When Cu2MnGaSe4 [I-42m] is calculated with r2SCAN meta-GGA, the rms displacement along one axis at 298 K (Cu) is 0.127 Å, the rms displacement along one axis at 298 K (Mn) is 0.118 Å, the rms displacement along one axis at 298 K (Ga) is 0.110 Å and the rms displacement along one axis at 298 K (Se) is 0.107 Å. We ran r2SCAN+rVV10 on ZnGa2Te2Se2 [P1] and found that its rms displacement along one axis at 298 K (Zn) is 0.118 Å, its rms displacement along one axis at 298 K (Ga) is 0.107 Å, its rms displacement along one axis at 298 K (Te) is 0.104 Å and its rms displacement along one axis at 298 K (Se) is 0.105 Å. We ran r2SCAN+rVV10 on K4HgSb2 [R-3m, #166] and found that its rms displacement along one axis at 298 K (K) is 0.193 Å, its rms displacement along one axis at 298 K (Hg) is 0.170 Å and its rms displacement along one axis at 298 K (Sb) is 0.166 Å. When SrIn2SnO6 [R-3, #148] is calculated with r2SCAN meta-GGA, the rms displacement along one axis at 298 K (Sr) is 0.092 Å, the rms displacement along one axis at 298 K (In) is 0.070 Å, the rms displacement along one axis at 298 K (Sn) is 0.066 Å and the rms displacement along one axis at 298 K (O) is 0.079 Å. When Zn4OS3 [P-43m, #215] is calculated with r2SCAN meta-GGA, the rms displacement along one axis at 298 K (Zn) is 0.100 Å, the rms displacement along one axis at 298 K (O) is 0.088 Å and the rms displacement along one axis at 298 K (S) is 0.089 Å. We ran r2SCAN meta-GGA on Sr2SiO3Cl2 [I4/m, #87] and found that its rms displacement along one axis at 298 K (Sr) is 0.103 Å, its rms displacement along one axis at 298 K (Si) is 0.075 Å, its rms displacement along one axis at 298 K (O) is 0.097 Å and its rms displacement along one axis at 298 K (Cl) is 0.154 Å. When AuAsS [Pca21, #29] is calculated with r2SCAN+rVV10, the rms displacement along one axis at 298 K (Au) is 0.111 Å, the rms displacement along one axis at 298 K (As) is 0.108 Å and the rms displacement along one axis at 298 K (S) is 0.112 Å. When Tl2Hg3S4 [C2/c, #15] is calculated with r2SCAN+rVV10, the rms displacement along one axis at 298 K (Tl) is 0.166 Å, the rms displacement along one axis at 298 K (Hg) is 0.153 Å and the rms displacement along one axis at 298 K (S) is 0.136 Å. When Ba3Cu2Zn2As4 [P-3m1, #164] is calculated with r2SCAN+rVV10, the rms displacement along one axis at 298 K (Ba) is 0.094 Å, the rms displacement along one axis at 298 K (Cu) is 0.099 Å, the rms displacement along one axis at 298 K (Zn) is 0.107 Å and the rms displacement along one axis at 298 K (As) is 0.089 Å. We ran r2SCAN meta-GGA on Gd(SO4)Cl [P21/c, #14] and found that its rms displacement along one axis at 298 K (Gd) is 0.083 Å, its rms displacement along one axis at 298 K (S) is 0.076 Å, its rms displacement along one axis at 298 K (Cl) is 0.115 Å and its rms displacement along one axis at 298 K (O) is 0.111 Å. We ran r2SCAN meta-GGA on Pd5Cu5B2 [F-43m, #216] and found that its rms displacement along one axis at 298 K (Pd) is 0.077 Å, its rms displacement along one axis at 298 K (Cu) is 0.089 Å and its rms displacement along one axis at 298 K (B) is 0.092 Å. When Ca2MgTeO6 [P21/c] is calculated with r2SCAN meta-GGA, the rms displacement along one axis at 298 K (Ca) is 0.080 Å, the rms displacement along one axis at 298 K (Mg) is 0.070 Å, the rms displacement along one axis at 298 K (Te) is 0.052 Å and the rms displacement along one axis at 298 K (O) is 0.080 Å. We ran r2SCAN+U on Rb2NiO2 [I4/mmm, #139] and found that its rms displacement along one axis at 298 K (Rb) is 0.140 Å, its rms displacement along one axis at 298 K (Ni) is 0.128 Å and its rms displacement along one axis at 298 K (O) is 0.149 Å. We ran r2SCAN+rVV10 on ordered SrSe0.75S0.25 [R-3m, #166] and found that its rms displacement along one axis at 298 K (Sr) is 0.093 Å, its rms displacement along one axis at 298 K (Se) is 0.093 Å and its rms displacement along one axis at 298 K (S) is 0.094 Å. When Ba2MgSe3 [Pnma, #62] is calculated with r2SCAN+rVV10, the rms displacement along one axis at 298 K (Ba) is 0.104 Å, the rms displacement along one axis at 298 K (Mg) is 0.105 Å and the rms displacement along one axis at 298 K (Se) is 0.104 Å. When Ba2LaAlTe5 [Cmc21, #36] is calculated with r2SCAN+rVV10, the rms displacement along one axis at 298 K (Ba) is 0.125 Å, the rms displacement along one axis at 298 K (La) is 0.114 Å, the rms displacement along one axis at 298 K (Al) is 0.125 Å and the rms displacement along one axis at 298 K (Te) is 0.121 Å. When Pt5ZnAs [P4/mmm, #123] is calculated with r2SCAN meta-GGA, the rms displacement along one axis at 298 K (Pt) is 0.083 Å, the rms displacement along one axis at 298 K (Zn) is 0.094 Å and the rms displacement along one axis at 298 K (As) is 0.080 Å. We ran r2SCAN+rVV10 on KYGeS4 [P21, #4] and found that its rms displacement along one axis at 298 K (K) is 0.164 Å, its rms displacement along one axis at 298 K (Y) is 0.103 Å, its rms displacement along one axis at 298 K (Ge) is 0.101 Å and its rms displacement along one axis at 298 K (S) is 0.115 Å. When lanthanum arsenate [I41/a, #88] is calculated with r2SCAN meta-GGA, the rms displacement along one axis at 298 K (La) is 0.072 Å, the rms displacement along one axis at 298 K (As) is 0.065 Å and the rms displacement along one axis at 298 K (O) is 0.090 Å. When CaTa2O3(PO4)2 [C2/c] is calculated with r2SCAN meta-GGA, the rms displacement along one axis at 298 K (Ca) is 0.090 Å, the rms displacement along one axis at 298 K (Ta) is 0.062 Å, the rms displacement along one axis at 298 K (P) is 0.064 Å and the rms displacement along one axis at 298 K (O) is 0.094 Å. We ran r2SCAN+rVV10 on Hg3ZrSe2Cl6 [P21/c, #14] and found that its rms displacement along one axis at 298 K (Hg) is 0.167 Å, its rms displacement along one axis at 298 K (Zr) is 0.124 Å, its rms displacement along one axis at 298 K (Se) is 0.146 Å and its rms displacement along one axis at 298 K (Cl) is 0.170 Å. We ran r2SCAN meta-GGA on ScAlTeO6 [P-31c] and found that its rms displacement along one axis at 298 K (Sc) is 0.064 Å, its rms displacement along one axis at 298 K (Al) is 0.061 Å, its rms displacement along one axis at 298 K (Te) is 0.050 Å and its rms displacement along one axis at 298 K (O) is 0.068 Å. When MgSiTeO6 [P-31c] is calculated with r2SCAN meta-GGA, the rms displacement along one axis at 298 K (Mg) is 0.076 Å, the rms displacement along one axis at 298 K (Si) is 0.058 Å, the rms displacement along one axis at 298 K (Te) is 0.052 Å and the rms displacement along one axis at 298 K (O) is 0.067 Å. When Rb2Al2Si3O10 [Fdd2] is calculated with r2SCAN meta-GGA, the rms displacement along one axis at 298 K (Rb) is 0.177 Å, the rms displacement along one axis at 298 K (Al) is 0.088 Å, the rms displacement along one axis at 298 K (Si) is 0.087 Å and the rms displacement along one axis at 298 K (O) is 0.118 Å.